We ran DFT-r2SCAN on Ga7 Ni3 (Im-3m) (temperature: 300) and found that its 4-phonon to total scattering rate ratio for heat-carrying modes (phonon BTE, r2SCAN, 300 K) is 7.4 %, its Λ at κ_cum/κL = 0.5 (r2SCAN phonon BTE, 300 K) is 35.4 nm and its relative increase in r²SCAN κ_lat at T = 300 K on removing phonon-isotope scattering is 0.4 %.
When Cu1 Hg2 In1 Se4 (I-42m) (temperature: 300, grain: 20) is calculated with r²SCAN+rVV10, the 4-phonon to total scattering rate ratio for heat-carrying modes (phonon BTE, r2SCAN, 300 K) is 41.3 % and the Λ at κ_cum/κL = 0.5 (r2SCAN phonon BTE, 300 K) is 7.8 nm.
When Mo1 N2 Zr1 (P6_3/mmc) (temperature: 300) is calculated with DFT-r2SCAN, the 4-phonon to total scattering rate ratio for heat-carrying modes (phonon BTE, r2SCAN, 300 K) is 7.0 % and the Λ at κ_cum/κL = 0.5 (r2SCAN phonon BTE, 300 K) is 32.6 nm.
When SiTe (silicon monotelluride) (R3m) (temperature: 300) is calculated with r²SCAN+rVV10, the 4-phonon to total scattering rate ratio for heat-carrying modes (phonon BTE, r2SCAN, 300 K) is 10.4 % and the Λ at κ_cum/κL = 0.5 (r2SCAN phonon BTE, 300 K) is 28.3 nm.
We ran r²SCAN+rVV10 on Se1 Si2 (Cmcm) (temperature: 300, grain: 1) and found that its 4-phonon to total scattering rate ratio for heat-carrying modes (phonon BTE, r2SCAN, 300 K) is 13.1 % and its Λ at κ_cum/κL = 0.5 (r2SCAN phonon BTE, 300 K) is 51.3 nm.
When F5 Mn3 O1 (Cmmm) (temperature: 300) is calculated with DFT-r2SCAN, the 4-phonon to total scattering rate ratio for heat-carrying modes (phonon BTE, r2SCAN, 300 K) is 10.8 % and the Λ at κ_cum/κL = 0.5 (r2SCAN phonon BTE, 300 K) is 13.1 nm.
When Ba1 Mn1 O6 Te1 (P-31c) (temperature: 300) is calculated with DFT-r2SCAN, the 4-phonon to total scattering rate ratio for heat-carrying modes (phonon BTE, r2SCAN, 300 K) is 5.6 % and the Λ at κ_cum/κL = 0.5 (r2SCAN phonon BTE, 300 K) is 22.8 nm.
We ran r²SCAN+rVV10 on Pr3GaTe2 (C2/m) (temperature: 300) and found that its 4-phonon to total scattering rate ratio for heat-carrying modes (phonon BTE, r2SCAN, 300 K) is 10.0 % and its Λ at κ_cum/κL = 0.5 (r2SCAN phonon BTE, 300 K) is 44.7 nm.
We ran r²SCAN+rVV10 on Ag1 As1 Cu2 Te4 (I-4) (temperature: 300) and found that its 4-phonon to total scattering rate ratio for heat-carrying modes (phonon BTE, r2SCAN, 300 K) is 18.3 % and its Λ at κ_cum/κL = 0.5 (r2SCAN phonon BTE, 300 K) is 36.8 nm.
When Sb8 Te9 (R-3m) is calculated with r²SCAN+D4, the 4-phonon to total scattering rate ratio for heat-carrying modes (phonon BTE, r2SCAN, 300 K) is 12.0 % and the Λ at κ_cum/κL = 0.5 (r2SCAN phonon BTE, 300 K) is 9.6 nm.
We ran r²SCAN+rVV10 on Ga1 S1 Sc2 (Cmcm) (temperature: 300, grain: 1) and found that its 4-phonon to total scattering rate ratio for heat-carrying modes (phonon BTE, r2SCAN, 300 K) is 10.4 % and its Λ at κ_cum/κL = 0.5 (r2SCAN phonon BTE, 300 K) is 54.1 nm.
We ran DFT-r2SCAN on As1 Cu1 Ge1 Se1 (Pmn2_1) (temperature: 300) and found that its 4-phonon to total scattering rate ratio for heat-carrying modes (phonon BTE, r2SCAN, 300 K) is 12.3 % and its Λ at κ_cum/κL = 0.5 (r2SCAN phonon BTE, 300 K) is 174.0 nm.
When GdMgGaO4 (Pnma) (temperature: 300) is calculated with DFT-r2SCAN, the 4-phonon to total scattering rate ratio for heat-carrying modes (phonon BTE, r2SCAN, 300 K) is 7.2 % and the Λ at κ_cum/κL = 0.5 (r2SCAN phonon BTE, 300 K) is 15.0 nm.
We ran DFT-r2SCAN on Ce1 O5 V2 (Pbam) (temperature: 300) and found that its 4-phonon to total scattering rate ratio for heat-carrying modes (phonon BTE, r2SCAN, 300 K) is 3.3 % and its Λ at κ_cum/κL = 0.5 (r2SCAN phonon BTE, 300 K) is 44.2 nm.
When Cu2CdSnTe2Se2 (C2) (temperature: 300) is calculated with DFT-r2SCAN, the 4-phonon to total scattering rate ratio for heat-carrying modes (phonon BTE, r2SCAN, 300 K) is 15.7 % and the Λ at κ_cum/κL = 0.5 (r2SCAN phonon BTE, 300 K) is 119.8 nm.
We ran DFT-r2SCAN on Se1 Sn8 Te7 (R3m) (temperature: 300) and found that its 4-phonon to total scattering rate ratio for heat-carrying modes (phonon BTE, r2SCAN, 300 K) is 20.0 % and its Λ at κ_cum/κL = 0.5 (r2SCAN phonon BTE, 300 K) is 4.5 nm.
We ran DFT-r2SCAN on Cd5 Li2 O5 (Amm2) (temperature: 300) and found that its 4-phonon to total scattering rate ratio for heat-carrying modes (phonon BTE, r2SCAN, 300 K) is 16.7 % and its Λ at κ_cum/κL = 0.5 (r2SCAN phonon BTE, 300 K) is 11.1 nm.